First-principles data

gallium mononitride (P63mc), N vacancy at the perfect basal screw dislocation, Burgers vector 1/3⟨11-20⟩, line along ⟨11-20⟩, core structure: shuffle set, in the middle of a six-membered ring, one defect per 12.7 Å of line by r2SCAN (remark: not checked against measurements) -> +1/-1 charge-state transition energy at the dislocation core, referenced to the bulk valence band edge 1.94 eV
wurtzite AlN (P63mc), Ga on Al's site next to Y on Al's site, charge +1, spin 1/2, about C1 symmetry, nucleus: Al with 4 N at 1.85 to 1.90 Å, 5.23 Å from the atom with the most spin by PBEsol on HSE06 geometries (remark: the isotropic part lacks core polarization) -> ²⁷Al isotropic hyperfine coupling constant 2.40 MHz, b(²⁷Al) = (A∥ − A_iso)/2 -0.19 MHz
the reaction Co(CO)2* → Co(CO)* + CO* on Al/Co-terminated CoAl(110) precovered with 6.6 Al(CH3) per nm², 0.91 nm² cell by optB88-vdW//rev-vdW-DF2 (remark: this method puts whole depositions too far uphill; the layer rearranges into a higher form than its reference, and a lower one may exist; an adsorbed state may be short-lived) -> reaction energy with each species adsorbed separately -0.82 eV
near-interfacial C-site Si in the Al2O3/4H-SiC(0001) system, 3.2 Å into the 4H-SiC from interface 2, the C face, (000-1), of 4H-SiC against Al2O3, at a site bonded to 4 Si by HISS (remark: one site in one model; the same calculation in HSE06 missed its lab check) -> defect level (+1/0) above EV of 4H-SiC 0.49 eV, defect level (0/-2) above EV of 4H-SiC 2.81 eV
non-passivated (11-20) surface of 4H-SiC, surface Si atom (bonded to 3 C, and to O of the adsorbate; level with the adsorbate-free surface's top heavy atom) beside reacted EtOH (split into C2H5O (on Si) and H (on C)), coverage 0.93 per nm² by r2SCAN ΔSCF on r2SCAN+rVV10 geometries (remark: other products may be lower) -> binding energy Eb of the silicon 2p3/2 level with respect to the vacuum level of the surface without adsorbates (calibrated to one measured line) 105.34 eV, ΔBE(Si 2p3/2) vs. the substrate peak -0.19 eV, Si 2p3/2 CLS in the initial-state approximation, relative to the substrate peak -0.55 eV, final-state contribution to the Si 2p3/2 core-level shift relative to the substrate peak 0.36 eV
molybdenum mononitride (Pnma), Ge in solid solution, rich limits set by the pure elements or spontaneous vacancies, ignoring other compounds by optB86b-vdW on r2SCAN geometries (remark: not checked against measurements; the perfect host can distort, which makes this less sure; this route is in doubt) -> Q_int (equilibrium, Mo-rich, from the most stable site) 6.53 eV, Q_int (equilibrium, N-rich, from the most stable site) 7.61 eV
amorphous In-Ga oxide (In:Ga = 1:2), H atom (neighbours Ga at 1.68 Å (which has 4 O), In at 1.92 Å (5 O); nearest O at 2.38 and 2.49 Å; H at 2.04 Å) at an O vacancy holding two H (charge 0; as two H on metals; the missing O was bonded to 1 In and 2 Ga; nearest metals Ga at 2.0 Å, Ga at 2.2 Å, In at 2.3 Å, Ga at 2.8 Å and Ga at 3.5 Å) by HSE06 on r2SCAN geometries (remark: such values missed their lab check, which had only other elements; a learned potential made the glass) -> ²H quadrupole coupling C_Q (eQV_zz/h) 0.073 MHz, quadrupole asymmetry parameter η 0.21
Al2Sc (Fd-3m), free-standing (110) nanofilm (thickness 0.62 nm), 5 atomic layers, both faces Al-terminated, 300 K, current along [1-10] by PBEsol on rescaled r2SCAN geometries (remark: not checked against measurements; functionals differ widely on its moments) -> ballistic conductance per width G/W at -0.2 eV relative to the Fermi level 4.54 G₀/nm, ballistic conductance per width G/W at -0.1 eV relative to the Fermi level 5.15 G₀/nm, ballistic conductance per width G/W at +0.1 eV relative to the Fermi level 3.56 G₀/nm, ballistic conductance per width G/W at +0.2 eV relative to the Fermi level 3.44 G₀/nm
α-cristobalite SiO2(101) surface with 4.9 single silanol groups/nm², reaction B-O-H* + Ti(OMe)4 → B-O-Ti(OMe)3* + MeOH (next cycle's ligand exchange; following O-H* + BCl3 → O-BCl2* + HCl and then O-BCl2* + H2O → O-BCl(OH)* + HCl and then O-BCl(OH)* + H2O → O-B(OH)2* + HCl; the grafted B is bonded to one O of the surface), 1.63 nm² cell by transition-state theory on rev-vdW-DF2//r2SCAN+rVV10 (remark: r2SCAN+rVV10 missed its lab check on barriers; the products lie above the transition state) -> decadic logarithm of the unimolecular rate constant (s⁻¹) for reaction of the adsorbed complex at 100 °C 6.9, decadic logarithm of the unimolecular rate constant (s⁻¹) for reaction of the adsorbed complex at 200 °C 8.0, decadic logarithm of the unimolecular rate constant (s⁻¹) for reaction of the adsorbed complex at 300 °C 8.8, decadic logarithm of the unimolecular rate constant (s⁻¹) for reaction of the adsorbed complex at 400 °C 9.3
alpha-aluminum(III) oxide (R-3c), hafnium-for-aluminum substitution neighboring the hydrogen interstitial (Hf_Al–H_i), net spin 0 μB at charge +2 and 1 μB at charge +1, in a metastable form at charge +1 by HISS (remark: one charge is never the lowest (negative U); the pair isn't bound at some charges; this method missed its lab check) -> (+2/+1) CTL above the VBM 7.30 eV, (+2/+1) CTL below the CBM 2.15 eV
the reaction Ru(EtCp)* + O* → Ru(cyclo[C(CHCH3)CHCHCHCH])* + OH* on Ru(10-11) by harmonic transition-state theory on rev-vdW-DF2 (remark: this method missed its lab check on barriers; an adsorbate's ring lies on the surface, and has nearly left its metal; the barrier may be too low, as DFT didn't follow the whole path) -> log10 of the reverse rate constant in s⁻¹ at 300 °C, per site at unit coverages 2.2
an O vacancy in amorphous In-Si-Zn oxide (In:Si:Zn = 3:1:2), mean over sites, Fermi level at the conduction band minimum, against ½O2 by HSE06 (relaxed in HSE06) (remark: a learned potential made the glass; not checked against measurements) -> formation energy of the defect in the +2 charge state 3.03 eV
Ga dangling bond back-bonded to three N atoms near the Al2O3/Al0.25Ga0.75N(0001) interface, 0.9 Å into the Al0.25Ga0.75N from interface 1, the Ga face, (0001), of Al0.25Ga0.75N against Al2O3, total charge 0, reaction: Ga-H + NH3 → Ga-NH2 + H2 by HISS (remark: one path at one site in one model; an end point may not be fully relaxed; not checked against measurements) -> Ea,rev 0.70 eV
amorphous InGaZnO4 of low density (5.24 g/cm³), hydroxyl's O at interstitial H (charge -1; with two electrons trapped on metals) by r2SCAN (remark: such values missed their lab check; a learned potential made the glass; some sites may ionize in a larger cell; some sites aren't minima in HSE06; most sites include a lasting rearrangement of the glass; most sites are probably less stable than at charge +1) -> ¹⁷O NMR quadrupolar coupling magnitude abs(C_Q), averaged over 34 sites 6.13 MHz, minimum magnitude of the ¹⁷O quadrupolar coupling constant C_Q over 34 sites 3.94 MHz, highest absolute value of C_Q(¹⁷O) across 34 sites 7.43 MHz, 1σ width of the distribution of oxygen-17 quadrupolar coupling (C_Q) magnitudes over 34 sites 0.89 MHz
an adatom of Sn on free-standing monolayer InSe by r2SCAN+rVV10 with spin–orbit coupling (remark: such values missed their lab check) -> (+2/+1) CTL above the VBM 0.27 eV, (+2/+1) CTL below the CBM 1.78 eV, absolute (+2/+1) transition level (vacuum level = 0) -5.97 eV, (+1/0) CTL above the VBM 1.25 eV, (+1/0) CTL below the CBM 0.79 eV, absolute (+1/0) transition level (vacuum level = 0) -4.99 eV
amorphous indium zinc oxide with an atomic In:Zn ratio of 2:1, In atom (bonded to 5 O; to 6 O without the defect; 2.54 Å from the defect) at interstitial H (charge -1; as H on metal; nearest metals In at 1.9 Å, In at 1.9 Å, In at 2.5 Å, In at 3.1 Å and In at 3.4 Å) by LAK on r2SCAN geometries (remark: such values missed their lab check, which had only other elements; a learned potential made the glass; the structure isn't a minimum in HSE06; usually not the lowest form at this charge; includes a lasting rearrangement of the glass) -> nuclear quadrupole interaction constant C_Q(¹¹⁵In) -260 MHz
a 3-atom Mg cluster on W(110), with half a layer of O in threefold hollows (2×1), lowest form found, including any reaction with the surface by r2SCAN+rVV10 (remark: this method missed its lab check; it reacts with the surface, and a lower structure may well be missing) -> −E_form per atom of the adsorbed cluster, relative to isolated adatoms (positive = stable) 0.34 eV, E_f/atom, referenced to the bulk metal -0.58 eV, mean adsorption energy per atom relative to free atoms (positive = exothermic) 2.40 eV
In-Ga-Zn oxide (amorphous, 2:1:3 metal atomic ratio), O atom (bonded to 1 Ga and 2 Zn; 2.77 Å from the defect) at an O vacancy holding one H (charge +1; as H on metal; the missing O was bonded to 1 Ga and 3 Zn; nearest metals Zn at 1.8 Å, Zn at 2.0 Å, Zn at 2.3 Å, Ga at 2.9 Å and Zn at 3.4 Å) by r2SCAN (remark: such values missed their lab check; a learned potential made the glass) -> ¹⁷O quadrupolar coupling constant C_Q 4.10 MHz, quadrupole asymmetry parameter η 0.51
a free-standing (201) film of 8 cation layers cut from antipolar orthorhombic (Pbca) Hf0.5Zr0.5O2, indexed on a 10.0 × 5.2 × 5.1 Å cell, Hf and Zr in alternate planes, with 3 H2O taken up on each face per 75 Å² cell by r2SCAN+rVV10 (remark: not checked against measurements; sensitive to the arrangement of H) -> abs. face-to-face vacuum-level offset 0.36 eV, Δ(E_vac − E_VBM) relative to the bare film (bulk VBM, mean of the two faces) 0.63 eV
amorphous gallium zinc oxide with an atomic Ga:Zn ratio of 1:5, O atom (neighbours Ga at 1.80 Å (which has 3 O), Zn at 2.06 Å (4 O), Zn at 2.11 Å (4 O), Zn at 2.16 Å (4 O); 2.41 Å from the defect) at an O vacancy (charge +2; the missing O was bonded to 2 Ga and 1 Zn; nearest metals Ga at 1.9 Å, Zn at 2.2 Å, Zn at 3.3 Å, Zn at 3.5 Å and Zn at 3.5 Å) by r2SCAN (remark: such values missed their lab check; a learned potential made the glass; includes a lasting rearrangement of the glass) -> ¹⁷O quadrupolar coupling constant C_Q 4.82 MHz, quadrupole asymmetry parameter η 0.56
Pt(111) with no preadsorbed species, band of the Pt-O stretch of O bonded to Pt and Ru (mixed with the symmetric Pt-O stretch of O bonded to three Pt; 2 modes per cell) at the reacting site after the step RuO4 → RuO3* + O*, 1.1 nm² cell by PBEsol (remark: such values missed their lab check in r2SCAN+rVV10; the product may have lower forms) -> ω_harm (intensity-weighted mean) 444 cm⁻¹
moly disilicide (I4/mmm), molybdenum vacancy (VMo) by r2SCAN (remark: not checked against measurements; a lower path may exist; uses lower magnetic states in which it wasn't relaxed) -> pressure derivative of the migration enthalpy, ∂Hm/∂p, for hops along c 7.0 Å3, unstable-mode frequency (magnitude) at the saddle point for diffusion along [001] 5.2 THz
reaction Rh(acac)3* → Rh(acac)2* + acac* on Rh(111) precovered with 0.6 acac per nm², 1.57 nm² cell, acac: acetylacetonate by rev-vdW-DF2 (remark: this method missed its lab check on clean surfaces' barriers; an earlier saddle may be higher; the clean surface's value is doubtful) -> ΔETS relative to the clean surface (gas-phase reference for both) 0.66 eV
In-Ga-Zn oxide (amorphous, 2:1:2 metal atomic ratio), H atom (neighbours Zn at 1.69 Å (which has 2 O), In at 1.84 Å (4 O); nearest O at 2.78 and 2.79 Å) at an O vacancy holding one H (charge 0; as H on metal; the missing O was bonded to 2 In and 1 Zn; nearest metals Zn at 1.8 Å, In at 2.2 Å, In at 2.3 Å, Zn at 2.9 Å and Ga at 3.5 Å) by r2SCAN (remark: not checked against measurements; a learned potential made the glass; it may ionize in a larger cell; this form is never the stable one in HSE06) -> isotropic ¹H HFCC 38.4 MHz, smallest-magnitude eigenvalue of the ¹H hyperfine matrix 31.9 MHz, principal ¹H hyperfine coupling constant of intermediate magnitude 32.3 MHz, ¹H hyperfine interaction along the principal axis of strongest coupling 51.0 MHz
(Sc, W) co-doped monoclinic ZrO2 (P21/c) with 6.25% Sc and 3.12% W on the cation sites, stress-free, one quasi-random Zr29Sc2WO64 cell by r2SCAN+rVV10 -> average Bader charge of Sc 2.12 e, average Bader charge of Zr 2.68 e, average Bader charge of W 3.13 e, average Bader charge of O -1.33 e
In-Ga-Zn oxide (amorphous, 1:4:1 metal atomic ratio), Ga atom (bonded to 4 O; 2.26 Å from the defect) at an O vacancy (charge +2; the missing O was bonded to 3 Ga; nearest metals Ga at 2.3 Å, Ga at 2.3 Å, Ga at 2.9 Å, Zn at 3.0 Å and Ga at 3.0 Å) by LAK on r2SCAN geometries (remark: such values missed their lab check; a learned potential made the glass; includes a lasting rearrangement of the glass) -> gallium-71 quadrupolar coupling C_Q 22.7 MHz
TS3 (Si–N bond cleavage by HF, Si nitride model cluster Si(NH2)2(OH)-NHSiH3, aqueous phase), 6 further explicit waters, etchant at 1 mol/L, associative path; at this point: H transfer by B3LYP-D4/C-PCM -> Si–N distance to the leaving group 1.732 Å, magnitude of the imaginary frequency ν‡ 516 cm⁻¹
m-hafnium(IV) oxide, barium-for-hafnium substitution neighboring the lithium interstitial (Ba_Hf–Li_i), in its lowest form at each charge by HSE06 (remark: not checked against measurements) -> lowest principal elastic dipole moment at charge -1 and EF = Ev (positive sign: defect expands the lattice) 26.5 eV, intermediate principal component of the defect elastic dipole in charge state -1, Fermi energy at the valence-band maximum, positive for a defect that expands the host 32.2 eV, largest principal value of the elastic dipole tensor in charge state -1 with the Fermi level at the VBM (positive for lattice expansion) 41.2 eV
titanium carbosilicide (P63/mmc), yttrium diffusing by the vacancy mechanism, on Si's site, paired with a vacancy of Si by RPBE on r2SCAN geometries (remark: not checked against measurements; activation energies built on it missed their lab check) -> migration energy in the (001) plane 0.91 eV, peak energy of the highest impurity–vacancy exchange step, measured from the most strongly bound impurity–vacancy pair 0.91 eV
rutile TiO2 (P42/mnm), interstitial Cl by r2SCAN -> d_min(Cl–O), q = +3 1.56 Å
amorphous Ga-Zn oxide (Ga:Zn = 2:1), O atom (bonded to 3 Ga; 2.84 Å from the defect) at an O vacancy holding two H (charge 0; as two H on metals; the missing O was bonded to 3 Ga; nearest metals Ga at 1.8 Å, Ga at 2.1 Å, Ga at 2.2 Å, Zn at 3.4 Å and Ga at 3.5 Å) by r2SCAN (remark: not checked against measurements; a learned potential made the glass; with the core hole its sign may differ) -> O 1s binding energy shift in the initial-state approximation, relative to the O mean in the pristine film 0.01 eV, ΔEB(O 1s, initial state) with respect to the same site in the defect-free cell -0.36 eV
amorphous indium zinc oxide with an atomic In:Zn ratio of 1:2, Zn atom (bonded to 4 O; 2.38 Å from the defect) at an O vacancy (charge 0; the missing O was bonded to 4 Zn; nearest metals Zn at 1.6 Å, Zn at 1.7 Å, Zn at 1.8 Å, Zn at 2.4 Å and Zn at 3.4 Å) by r2SCAN (remark: such values missed their lab check; a learned potential made the glass) -> C_Q (e²qQ/h) of ⁶⁷Zn -18.8 MHz, quadrupole asymmetry parameter η 0.69